At the r2SCAN+rVV10 level, a free-standing (011) film of 8 cation layers cut from polar orthorhombic (Pca21) Hf0.5Zr0.5O2 (polar axis c, Hf and Zr in alternate planes, at +3% biaxial strain, bare, faces named by its polarization as cut) (remark: this method missed its lab check; the film left that phase as it relaxed, and what it became depends on the search) shows a cation layer 7–8 spacing change vs. bulk (layer 1 at the positive polar face) of -40.5 %.
At the r2SCAN+rVV10 level, polar Pca2₁ HfO2 containing Cd on 3.12% of cation sites together with compensating O-site vacancies on 1.56% of O sites (zero stress, single Hf31CdO63 SQS, lowest-energy unconstrained switching path found, 32 f.u. reversed) shows a cell volume per cation at the saddle point of 32.99 Å^3 and a computed band gap Eg (at the transition state) of 3.72 eV.